Calculated properties

Formula, Symmetry, Theory, Result
RhSbS, P2_13, "full matrix elements in PBEsol, on HSE06's bands", electron mobility from full matrix elements 17 cm²/(V s)
SrAg2Bi2, P4/nmm, r2SCAN meta-GGA, root-mean-square Fermi velocity 8.61 10⁵ m/s; plasma frequency along a 4.97 eV; plasma frequency along b 4.97 eV; plasma frequency along c 1.56 eV